Formula, Space group, System, Theory, Result, observed
indium aluminum molybdenum oxide (InAlMo₂O₈), "P3̄m1, No. 164", under biaxial strain of +0.5% in the (0001) plane, DD-r²SCANH, calculated minimum direct energy gap 5.246 eV, -
rubidium cadmium yttrium fluoride (RbCdYF₆), "P312, No. 149", keeping the RbCdBiF₆ lattice, r2SCAN, calculated minimum direct energy gap 5.796 eV, -
Ag2 O6 P1 V1, "C2/m, No. 12", external pressure of 8 GPa, HSE06, calculated minimum direct energy gap 3.199 eV, -
In1 P1 S3 Se1, "P1, No. 1", -, HISS, calculated minimum direct energy gap 3.756 eV, -
Cs2RbAsF6, Fm-3m, -, DD-RSH-CAM, calculated minimum direct energy gap 8.533 eV, -
cesium lead fluoride (CsPb₂F₅), "I4/mmm, No. 139", "uniaxial [100] strain of +1.6%, laterally clamped", DD-r²SCANH, calculated minimum direct energy gap 6.456 eV, -
Sb1 Se4 Y1, "P1̄, No. 2", external pressure of 0.5 GPa, vdW-DF-cx, calculated minimum direct energy gap 0.688 eV, -
As2 Ga4 N1 Sb1, "I4̄2m, No. 121", external pressure of 1.5 GPa, B1WC, calculated minimum direct energy gap 1.337 eV, -
In3GaAsPSb2, Cm, -0.5% biaxial strain in the (001) plane, HISS, calculated minimum direct energy gap 0.526 eV; energy relative to the unstrained structure 0.448 meV per atom; mean biaxial stress (tension positive) -0.519 GPa, -
cinnabar cadmium telluride, "P3₁21, No. 152", under biaxial strain of -1.2% in the (101̄0) plane, HSE06, calculated minimum direct energy gap 1.002 eV, "unstrained CdTe (cubic, F-43m): band gap 1.44 eV (direct)"
rubidium sodium copper oxide (RbNa₂CuO₂), "I4/mmm, No. 139", keeping the CsNa₂CuO₂ lattice, WC, calculated minimum direct energy gap 1.958 eV, -
MgCd2HgSe4, I-42m, -, PBEsol, calculated minimum direct energy gap 0.605 eV, -